Computed values

Al2P4S13 in P-1 | r2SCAN+rVV10 | bulk modulus B: 18 GPa